First-principles data

Formula & Space group & Case & Functional & Remark & Result \\
\hline
RuTi & #221 & dissolved Ag, chemical potentials bounded by the elemental phases or spontaneous vacancy formation, competing compounds not considered & r2SCAN meta-GGA & this method missed its lab check; this route is in doubt & equilibrium activation energy of diffusion by Ru vacancies, from its most stable site (Ru-rich) 8.37 eV; equilibrium activation energy of diffusion by Ru vacancies, from its most stable site (Ti-rich) 5.09 eV \\
Ru2Al3 & I4/mmm & dissolved Au, rich limits set by the pure elements or spontaneous vacancies, ignoring other compounds & optB86b-vdW on r2SCAN geometries & the same calculation in r2SCAN missed its lab check; this route is in doubt & equilibrium activation energy of diffusion by Ru vacancies, from its most stable site (Ru-rich) 5.40 eV; equilibrium activation energy of diffusion by Al vacancies, from its most stable site (Ru-rich) 2.93 eV; equilibrium activation energy of diffusion by Ru vacancies, from its most stable site (Al-rich) 3.73 eV; equilibrium activation energy of diffusion by Al vacancies, from its most stable site (Al-rich) 6.83 eV \\
ruthenium monosilicide & #221 & dissolved Hf, chemical potentials bounded by the elemental phases or spontaneous vacancy formation, competing compounds not considered & PBEsol on r2SCAN geometries & the same calculation in r2SCAN missed its lab check; may not be converged with the cell's size; this route is in doubt & equilibrium activation energy of diffusion by Ru vacancies, from its most stable site (Ru-rich) 7.38 eV; equilibrium activation energy of diffusion by Ru vacancies, from its most stable site (Si-rich) 4.62 eV \\